Computed values

platinum zirconium selenide (PtZrSe<sub>4</sub>) (space group R-3m, No. 166)
functional: r2SCAN+rVV10
theoretical density: 6.85 g/cm^3
E<sub>coh</sub>: 4.81 eV/atom

CsZnSiTe<sub>3</sub> (space group C2/m, No. 12)
functional: r2SCAN+rVV10
ΔH<sub>f</sub>: -0.57 eV/atom

barium cadmium niobate (space group P-3m1, No. 164)
functional: HSE
computed smallest direct band-gap energy E<sub>g</sub>,dir: 4.63 eV

lithium scandium carbide (LiSc<sub>3</sub>C<sub>4</sub>) (space group Immm, No. 71)
functional: r2SCAN, from the Fermi surface
average Drude plasma frequency: 3.36 eV

Zn<sub>10</sub>As<sub>2</sub>S<sub>13</sub> (space group Cm, No. 8)
functional: HSE
computed smallest direct band-gap energy E<sub>g</sub>,dir: 2.42 eV

BaCd2P2 (space group P-3m1)
functional: r2SCAN+rVV10
theoretical density: 5.56 g/cm^3
formation energy ΔE<sub>cp</sub> relative to the most competing phases: -85 meV per atom
E<sub>coh</sub>: 3.15 eV/atom

lanthanum iron nitride (LaFeN<sub>2</sub>) (space group P3<sub>1</sub>21, No. 152)
functional: r2SCANh
band gap calculated with the r2SCANh hybrid functional: 2.26 eV
difference between the direct and fundamental band gaps (r2SCANh): 0.27 eV

lead tin chloride (PbSnCl<sub>2</sub>) (space group R-3m, No. 166)
functional: r2SCAN+rVV10
magnetic moment per atom: 0.00 μB per atom

titanium copper nitride (Ti<sub>2</sub>CuN) (space group P6<sub>3</sub>/mmc, No. 194)
functional: r²SCAN
ΔH<sub>f</sub>: -0.99 eV/atom

lithium silver carbide (LiAgC<sub>2</sub>) (space group P-6m2, No. 187)
functional: r2SCAN+D4
ΔH<sub>f</sub>: 0.37 eV/atom

lead squarate (space group C2/m, No. 12)
functional: r2SCAN+rVV10
theoretical density: 4.29 g/cm^3
formation energy ΔE<sub>cp</sub> relative to the most competing phases: 511 meV per atom
E<sub>coh</sub>: 5.61 eV/atom

NaBa<sub>2</sub>(BO<sub>3</sub>)F<sub>2</sub> (space group P-42<sub>1</sub>m, No. 113)
functional: DD-r2SCANH with spin-orbit coupling
computed band gap: 7.22 eV